First-principles data

amorphous SiO2 with 4.1 OH per nm², surface O atom (bonded to H and Si, and to Al of the adsorbate; donating an H bond to O; 0.9 Å below the adsorbate-free surface's top heavy atom) beside the adsorbed product of the step O-H* + AlMe2(OiPr) → O-AlMe(OiPr)* + CH4, coverage 0.69 per nm² / r2SCAN ΔSCF on r2SCAN+rVV10 geometries (remark: its lab check passed, but had no case like this; one small patch, and a learned potential made the glass; the surface is metastable, as it has a lower form; the product may have lower forms) / O 1s core ionization energy (relative to the vacuum level of the surface with no adsorbate, calibrated using one experimental peak): 539.75 eV / E$_{B}$(O 1s) − E$_{B}$(substrate O 1s): 1.54 eV / O 1s XPS shift due to initial-state effects, measured from the substrate's own peak: 1.24 eV / ΔBE_final(O 1s) vs. substrate peak: 0.30 eV
bare wurtzite ZnO(10$\bar{1}$0) surface, O atom (in CHO2; bonded to C, and to Zn of the surface; one of 2 alike) of reacted HCOOH (split into CHO2 (on Zn) and H (on O)), θ = 0.75 nm⁻² / r2SCAN ΔSCF on r2SCAN+rVV10 geometries (remark: other products may be lower) / O 1s core ionization energy (relative to the vacuum level of the surface with no adsorbate, calibrated using one experimental peak): 537.33 eV / E$_{B}$(O 1s) − E$_{B}$(substrate O 1s): 1.86 eV / O 1s XPS shift due to initial-state effects, measured from the substrate's own peak: 0.37 eV / ΔBE_final(O 1s) vs. substrate peak: 1.49 eV
hydroxyl-covered monoclinic ZrO$_{2}$($\bar{1}$11) with a bridging OH density of 4.5 × 10¹⁴ cm⁻², surface O atom (bonded to 3 Zr, and to Zr of the adsorbate; 1.1 Å below the adsorbate-free surface's top heavy atom) beside the adsorbed product of the step O-H* + ZrBr4 → O-ZrBr3* + HBr, θ = 0.75 nm⁻² / PBEsol ΔSCF on r2SCAN+rVV10 geometries (remark: its lab check passed, but had no case like this; the product may have lower forms) / O 1s core ionization energy (relative to the vacuum level of the surface with no adsorbate, calibrated using one experimental peak): 534.64 eV / E$_{B}$(O 1s) − E$_{B}$(substrate O 1s): -0.19 eV
clean Cu(100) surface, O atom (bonded to C, and to Cu of the surface; accepting an H bond from O) of intact adsorbed hexafluoroacetylacetone (enol), θ = 0.99 nm⁻² / PBEsol ΔSCF on r2SCAN+rVV10 geometries (remark: its lab check passed, but had no case like this) / O 1s BE (vs. E$_{F}$, one-point calibration to experiment): 530.84 eV
amorphous InGaZnO4 with 6.9 OH per nm², surface O atom (bonded to Ga and In, and to Al of the adsorbate; 1.2 Å below the adsorbate-free surface's top heavy atom) beside the adsorbed product of the step O-AlEt2* + H2O → O-AlEt(OH)* + C2H6 (earlier: AlEt3 monomer binds at O-H and loses Et as C2H6), coverage 0.86 per nm² / r2SCAN ΔSCF on r2SCAN+rVV10 geometries (remark: its lab check passed, but had no case like this; one small patch, and a learned potential made the glass; the surface is metastable, as it has a lower form; the product may have lower forms) / O 1s core ionization energy (relative to the vacuum level of the surface with no adsorbate, calibrated using one experimental peak): 535.37 eV / E$_{B}$(O 1s) − E$_{B}$(substrate O 1s): 0.82 eV / O 1s XPS shift due to initial-state effects, measured from the substrate's own peak: 0.10 eV / ΔBE_final(O 1s) vs. substrate peak: 0.72 eV
bare monoclinic-phase HfO$_{2}$ ($\bar{1}$11) substrate, surface O atom (bonded to 2 Hf, and to C of the adsorbate; level with the adsorbate-free surface's top heavy atom) beside intact adsorbed EtCOOH, θ = 0.76 nm⁻² / HSE06 ΔSCF on r2SCAN+rVV10 geometries (remark: its lab check passed, but had no case like this; at best metastable, as a reacted form is lower; a bond of the surface opens) / O 1s core ionization energy (relative to the vacuum level of the surface with no adsorbate, calibrated using one experimental peak): 536.79 eV / E$_{B}$(O 1s) − E$_{B}$(substrate O 1s): 1.30 eV
La$_{2}$O$_{3}$(0001) (hexagonal, hydroxylated, 10.0 OH/nm²), surface O atom (bonded to 4 La; 3.1 Å below the adsorbate-free surface's top heavy atom) beside intact adsorbed HCOOH, θ = 0.83 nm⁻² / r2SCAN ΔSCF on r2SCAN+rVV10 geometries (remark: its lab check passed, but had no case like this; one of several forms of this termination; the surface is metastable, as it has a lower form; at best metastable, as a reacted form is lower; a bond of the surface opens; a little less sure, as it converged slowly) / O 1s core ionization energy (relative to the vacuum level of the surface with no adsorbate, calibrated using one experimental peak): 531.81 eV
bare anatase-phase TiO$_{2}$ (101) substrate, surface O atom (bonded to 2 Ti, and to Si of the adsorbate; level with the adsorbate-free surface's top heavy atom; one of 2 alike) beside the adsorbed product of the step SiH3* → SiH2* + H* (earlier: SiH3(NiPr2) dissociates at its bond to NiPr2), θ = 0.86 nm⁻² / PBEsol ΔSCF on r2SCAN+rVV10 geometries (remark: its lab check passed, but had no case like this; the product may have lower forms) / O 1s core ionization energy (relative to the vacuum level of the surface with no adsorbate, calibrated using one experimental peak): 536.51 eV / E$_{B}$(O 1s) − E$_{B}$(substrate O 1s): 0.84 eV
OH/H-terminated Ge(100)-(2×1) (one of each per dimer, all OH on the same side of the dimer row), O atom (in C9H21O3Ti; bonded to C and Ti; one of 3 alike) of the adsorbed product of the step O-H* + Ti(OiPr)4 → O-Ti(OiPr)3* + iPrOH, θ = 0.78 nm⁻² / r2SCAN ΔSCF on r2SCAN+rVV10 geometries (remark: its lab check passed, but had no case like this; the product may have lower forms) / O 1s core ionization energy (relative to the vacuum level of the surface with no adsorbate, calibrated using one experimental peak): 535.84 eV